DFT results

tetragonal Cs2PaSI5 (space group I4mm)
functional: r2SCAN+rVV10
electron density-of-states effective mass: 26 m0
effective conduction band density of states (300 K): 3.4e+21 cm⁻³
energy separation between the two lowest conduction bands: 0.08 eV
mh: 1.4 m0
valence-band density-of-states effective mass: 4.2 m0
effective density of states at the valence band edge at 300 K: 2.2e+20 cm⁻³

C14H11Cl3N4O2 (space group P-1)
functional: r2SCAN+rVV10
electron density-of-states effective mass: 6.7 m0
effective conduction band density of states (300 K): 4.4e+20 cm⁻³
energy separation between the two lowest conduction bands: 0.01 eV
mh: 10 m0
valence-band density-of-states effective mass: 12 m0
effective density of states at the valence band edge at 300 K: 1e+21 cm⁻³

monoclinic Li4AlSbO6 (space group C2)
functional: r2SCAN
electron density-of-states effective mass: 0.65 m0
effective conduction band density of states (300 K): 1.3e+19 cm⁻³
energy separation between the two lowest conduction bands: 2.93 eV
mh: 2.3 m0
valence-band density-of-states effective mass: 3.3 m0
effective density of states at the valence band edge at 300 K: 1.5e+20 cm⁻³

trigonal In2HfF6 (space group P-3m1)
functional: r2SCAN+rVV10
electron density-of-states effective mass: 1.1 m0
effective conduction band density of states (300 K): 2.8e+19 cm⁻³
energy separation between the two lowest conduction bands: 2.42 eV
mh: 0.32 m0
valence-band density-of-states effective mass: 0.58 m0
effective density of states at the valence band edge at 300 K: 1.1e+19 cm⁻³

monoclinic Li3Ho2ErSe6 (space group C2/m)
functional: r2SCAN
electron density-of-states effective mass: 1.2 m0
effective conduction band density of states (300 K): 3.1e+19 cm⁻³
energy separation between the two lowest conduction bands: 0.57 eV
mh: 0.77 m0
valence-band density-of-states effective mass: 2.2 m0
effective density of states at the valence band edge at 300 K: 8.2e+19 cm⁻³

rhombohedral Li7NpSe6 (space group R3)
functional: r2SCAN
electron density-of-states effective mass: 5.8 m0
effective conduction band density of states (300 K): 3.5e+20 cm⁻³
splitting between the lowest CB and the next like-spin CB: 0.04 eV
mh: 2.8 m0
valence-band density-of-states effective mass: 3.7 m0
effective density of states at the valence band edge at 300 K: 1.8e+20 cm⁻³

Na2AgInF6 (space group R3)
functional: r2SCAN
electron density-of-states effective mass: 0.54 m0
effective conduction band density of states (300 K): 1e+19 cm⁻³
energy separation between the two lowest conduction bands: 4.17 eV
mh: 20 m0
valence-band density-of-states effective mass: 34 m0
effective density of states at the valence band edge at 300 K: 5.1e+21 cm⁻³

monoclinic Cs2CeI4Cl2 (space group C2/m)
functional: r2SCAN+rVV10
electron density-of-states effective mass: 34 m0
effective conduction band density of states (300 K): 5.1e+21 cm⁻³
energy separation between the two lowest conduction bands: 0.13 eV
mh: 1.9 m0
valence-band density-of-states effective mass: 5.5 m0
effective density of states at the valence band edge at 300 K: 3.2e+20 cm⁻³

monoclinic LiSr2B5O10 (space group P21/m)
functional: r2SCAN
electron density-of-states effective mass: 0.65 m0
effective conduction band density of states (300 K): 1.3e+19 cm⁻³
energy separation between the two lowest conduction bands: 0.32 eV
mh: 5.1 m0
valence-band density-of-states effective mass: 8.4 m0
effective density of states at the valence band edge at 300 K: 6.1e+20 cm⁻³

KSr2SbCl8 (space group P2/m)
functional: r2SCAN+rVV10
electron density-of-states effective mass: 4.0 m0
effective conduction band density of states (300 K): 2e+20 cm⁻³
energy separation between the two lowest conduction bands: 0.47 eV
mh: 1.9 m0
valence-band density-of-states effective mass: 2.2 m0
effective density of states at the valence band edge at 300 K: 8.4e+19 cm⁻³

KLa5C2Cl10 (space group P21/c)
functional: r2SCAN+rVV10
electron density-of-states effective mass: 12 m0
effective conduction band density of states (300 K): 1.1e+21 cm⁻³
energy separation between the two lowest conduction bands: 0.00 eV
mh: 26 m0
valence-band density-of-states effective mass: 16 m0
effective density of states at the valence band edge at 300 K: 1.5e+21 cm⁻³

rhombohedral CaCN2 (space group R-3m)
functional: r2SCAN
electron density-of-states effective mass: 0.63 m0
effective conduction band density of states (300 K): 1.2e+19 cm⁻³
energy separation between the two lowest conduction bands: 2.44 eV
mh: 1.1 m0
valence-band density-of-states effective mass: 2.0 m0
effective density of states at the valence band edge at 300 K: 6.8e+19 cm⁻³